First-principles data

Within G₀W₀@r2SCAN, before the exciton, F6GaLiMg [P42nm, no. 102] is found to have a calculated fundamental gap from G0W0 without electron–hole interaction of 11.66 eV.
Within r2SCAN+rVV10, BaBi2Li2 [I4/mmm, no. 139] is found to have a magnetic moment per atom of 0.00 Bohr magnetons per atom.